DFT results

clean TiN(100) vs. a-SiO2 with 4.1 OH/nm², initial uptake of bis(ethylbenzene)molybdenum after the inhibitor trimethoxy(propyl)silane (100 Pa; a full layer wherever it stays), p_precursor = 10 Pa | transition-state theory on r2SCAN+rVV10 (no better than guessing on published processes) (remark: this method missed its lab check on sticking probabilities; first steps on ideal surfaces, not a film's selectivity; one patch of a glass that a learned potential made; the limits are for a further step that takes 1 s or no time; the slab has a lower form; this approach missed its lab check on selectivity; uptake on SiO2 is rough; uptake on TiN(100) may be too high) | lower limit of log10 of the uptake rate on TiN(100) over that on SiO2 (150 °C) -14.0 | lower limit of log10 of the uptake rate on TiN(100) over that on SiO2 (250 °C) 1.5 | lower limit of log10 of the uptake rate on TiN(100) over that on SiO2 (350 °C) 1.3 | upper limit of log10 of the uptake rate on TiN(100) over that on SiO2 (150 °C) -12.5 | upper limit of log10 of the uptake rate on TiN(100) over that on SiO2 (250 °C) 5.4 | upper limit of log10 of the uptake rate on TiN(100) over that on SiO2 (350 °C) 6.7